DFT results

| formula | system | functional | remark | quadrupole coupling C_Q of ¹⁷O [MHz] |
|---|---|---|---|---|
| reduced-density amorphous InGaZnO4 (ρ = 4.75 g cm⁻³) | O atom (bonded to 2 In and 2 Ga at 1.99 to 2.27 Å), defect-free, quenched sample 5 | HSE06 on r²SCAN geometries | such values missed their lab check; a learned potential made the glass | 2.45 |